| formula | case | theory | remark | result |
|---|---|---|---|---|
| the reaction MoO2Cl2* → MoOCl2* + O* on Si-terminated Mo3Si(110) precovered with 7.4 Cl per nm² | 1.35 nm² cell | RPBE//rev-vdW-DF2 | the layer rearranges into a higher form than its reference, and a lower one may exist; the reactant is unbound in this method, so this means little | barrier height from the adsorbed reactant to the transition state 0.27 eV |
| dissociation of adsorbed CH$_{3}$N(CH)CH$_{2}$ into adsorbed CH$_{3}$N(CH)CH and H on Pt(111) | - | RPBE//rev-vdW-DF2 | - | barrier height from the adsorbed reactant to the transition state 0.90 eV |
| reaction Co(Me-amd)2* → Co(CH3NC(CH2)NCH3)(Me-amd)* + H* on Si-terminated CoSi2(111) precovered with 16.1 Si per nm² | 1.49 nm² cell, Me-amd: N,N'-dimethylacetamidinate | RPBE//rev-vdW-DF2 | - | barrier height from the adsorbed reactant to the transition state 1.58 eV; E$_{TS}$ relative to the gas-phase reactant 0.02 eV |
| HBr* dissociation to Br* + H* on Si-terminated tetragonal WSi$_{2}$(112) at a preadsorbed Br density of 6.4 nm⁻² | in-plane cell area 1.24 nm² | RPBE//rev-vdW-DF2 | the surface itself rearranges; the layer has a lower arrangement that the search missed | barrier height from the adsorbed reactant to the transition state 1.02 eV |
| RhCl(CO)$_{2}$(ads) → Rh(CO)$_{2}$(ads) + Cl(ads) on Rh(211) at a H precoverage of 11.2 nm⁻² | in-plane cell area 1.07 nm² | RPBE//rev-vdW-DF2 | the barrier may be too high, as the path starts above the reactants' lowest state | barrier height from the adsorbed reactant to the transition state 0.34 eV |
| the reaction Ir(EtCp)* → Ir* + (EtCp)* on Ir(100) | - | rev-vdW-DF2 | this method missed its lab check; DFT didn't follow the whole path | barrier height from the adsorbed reactant to the transition state 1.56 eV |
| the reaction Mo(CH2CHCH2)Cp(CO)2* → Mo(CH2CHCH)Cp(CO)2* + H* on Mo(110) precovered with 4.6 O per nm² | 1.75 nm² cell | RPBE//rev-vdW-DF2 | - | barrier height from the adsorbed reactant to the transition state 0.55 eV; change in apparent activation energy relative to the clean surface, both measured from the gas phase 0.26 eV |
| dissociation step AlH(CH$_{3}$)$_{2}$(a) → AlH(CH$_{3}$)(a) + CH$_{3}$(a) on the Al-terminated Al$_{3}$Ta(110) slab with extra Al preadsorbed at an areal density of 17.2 nm⁻² | in-plane cell area 1.4 nm² | RPBE//rev-vdW-DF2 | the barrier may be too high, as the path starts above the reactants' lowest state | barrier height from the adsorbed reactant to the transition state 0.46 eV; E$_{TS}$ relative to the gas-phase reactant -0.13 eV; change in apparent activation energy relative to the clean surface, both measured from the gas phase 0.39 eV |
| cyclo[C(CH$_{3}$)(SiI$_{3}$)CHCHCHCH]* dissociating to (MeCp)* + SiI$_{3}$* on the silicon-terminated HfSi(210) surface (axes b < c < a) | - | rev-vdW-DF2 | this method missed its lab check; an adsorbate has partly split; it probably has a faster way to split; further bonds break past the saddle | barrier height from the adsorbed reactant to the transition state 0.53 eV |
| the reaction Al(N(CH3)2)2(Cp)* → Al(N(CH3)2)2* + (Cp)* on Al/Cu-terminated θ-CuAl2(101) | - | rev-vdW-DF2 | this method missed its lab check; the surface itself rearranges; the saddle has no imaginary mode on a rigid slab | barrier height from the adsorbed reactant to the transition state 0.31 eV |
| reaction Al(CH3CH(CH2)CH3)2(dmap)* → Al(CH3CH(CH2)CH3)2* + dmap* on Al-terminated NiAl(100) | dmap: 1-dimethylamino-2-propoxide | RPBE//rev-vdW-DF2 | - | barrier height from the adsorbed reactant to the transition state 0.29 eV; E$_{TS}$ relative to the gas-phase reactant -0.05 eV |
| reaction ZrCpCl3* → ZrCl3* + (Cp)* on Si-terminated ZrSi2(021) (axes c < a < b) | - | RPBE//rev-vdW-DF2 | the reactant is unbound in this method, so this means little | barrier height from the adsorbed reactant to the transition state 1.56 eV |
| reaction Al(CH3)3* → Al(CH3)2* + CH3* on Al/Sc-terminated Al3Sc(111) precovered with 2.5 Me-amd per nm² | 2.03 nm² cell, Me-amd: N,N'-dimethylacetamidinate | r2SCAN+rVV10//rev-vdW-DF2 | the same calculation in rev-vdW-DF2 missed its lab check on clean surfaces' barriers; the layer rearranges into a higher form than its reference, and a lower one may exist; the barrier may be too high, as the path starts above the reactants' lowest state; the surface itself rearranges | barrier height from the adsorbed reactant to the transition state 0.79 eV |
| Si$_{3}$H$_{8}$* → SiH$_{3}$SiH$_{2}$SiH$_{2}$* + H* on the Si-terminated tetragonal MoSi$_{2}$(112) surface with 4.0 PF$_{3}$/nm² preadsorbed | in-plane cell area 1.24 nm² | rev-vdW-DF2 | this method missed its lab check on clean surfaces' barriers; the surface itself rearranges; the layer rearranges into a lower form than its reference; an adsorbed state may be short-lived; the layer has a lower arrangement that the search missed; counts from the reactant's rearranged layer; the top may be too high, as its layer is in a higher form than the reactant's; the search may have missed a lower arrangement of the layer | barrier height from the adsorbed reactant to the transition state 0.42 eV |
| the reaction CHCHCHC* → C2H2* + CHC* on Si/Ti-terminated C54-TiSi2(131) (axes a < b < c) | - | RPBE//rev-vdW-DF2 | - | barrier height from the adsorbed reactant to the transition state 2.02 eV |
| the reaction CH2NH* → CHNH* + H* on Al/Ru-terminated RuAl(110) | - | r2SCAN+rVV10//rev-vdW-DF2 | the same calculation in rev-vdW-DF2 missed its lab check; the slab's lower magnetic state isn't used | barrier height from the adsorbed reactant to the transition state 0.03 eV; E$_{TS}$ relative to the gas-phase reactant -2.16 eV |
| adsorbed Al(C$_{2}$H$_{5}$)$_{2}$I → adsorbed Al(C$_{2}$H$_{5}$)$_{2}$ + adsorbed I on η2-CuAl(001) with Al/Cu termination, lattice axes labelled so that b < c < a | - | r2SCAN+rVV10//rev-vdW-DF2 | the same calculation in rev-vdW-DF2 missed its lab check; the saddle has no imaginary mode on a rigid slab | barrier height from the adsorbed reactant to the transition state 0.42 eV; E$_{TS}$ relative to the gas-phase reactant -1.64 eV |
| HCHO(ads) → CH$_{2}$(ads) + O(ads) on Ru(0001) at a F precoverage of 11.8 nm⁻² | in-plane cell area 1.02 nm² | r2SCAN+rVV10//rev-vdW-DF2 | the same calculation in rev-vdW-DF2 missed its lab check on clean surfaces' barriers; the barrier may be far too high, as the path may not begin at the reactant's lowest pose | barrier height from the adsorbed reactant to the transition state 2.12 eV; transition-state energy relative to the separately adsorbed products 1.57 eV; E$_{TS}$ relative to the gas-phase reactant 0.84 eV; change in apparent activation energy relative to the clean surface, both measured from the gas phase 1.56 eV |
| loss of one H atom from adsorbed SiHOCH(CH$_{3}$)$_{2}$ to the Si/Ti-terminated Ti$_{5}$Si$_{3}$(0001) surface, leaving SiOCH(CH$_{3}$)$_{2}$* and H* | - | RPBE//rev-vdW-DF2 | the program warned about an electronic state; the barrier may be too low, as DFT didn't follow the whole path | barrier height from the adsorbed reactant to the transition state 0.76 eV |
| elementary step CHCCHCHCHC* → CHCCH* + CHCHC* on TiN(100) with mixed N/Ti termination | - | rev-vdW-DF2 | this method missed its lab check | barrier height from the adsorbed reactant to the transition state 1.58 eV |
| the reaction AlI* → Al* + I* on Al-terminated D023-ZrAl3(110) | - | r2SCAN+rVV10//rev-vdW-DF2 | the same calculation in rev-vdW-DF2 missed its lab check | barrier height from the adsorbed reactant to the transition state 0.29 eV; E$_{TS}$ relative to the gas-phase reactant -2.19 eV |
| reaction IrCl(CO)* → IrCl* + CO* on Si-terminated IrSi(011) (axes b < a < c) precovered with 2.5 Cl per nm² | in-plane cell area 1.57 nm² | RPBE//rev-vdW-DF2 | an adsorbed state may be short-lived | barrier height from the adsorbed reactant to the transition state 0.85 eV |
| reaction HfHCpCl* → HfH(Cp)* + Cl* on Hf/N-terminated HfN(100) | - | rev-vdW-DF2 | this method missed its lab check | barrier height from the adsorbed reactant to the transition state 0.91 eV |
| the reaction SiH3N(CH3)2* → N(CH3)2* + SiH3* on Co/Si-terminated CoSi(100) precovered with 0.6 iPr-dad per nm² | 1.56 nm² cell, iPr-dad: 1,4-diisopropyl-1,4-diazabutadiene | optB88-vdW//rev-vdW-DF2 | the same calculation in rev-vdW-DF2 missed its lab check on clean surfaces' barriers; it may split as it lands; only an estimate, as no saddle converged | barrier height from the adsorbed reactant to the transition state 1.04 eV |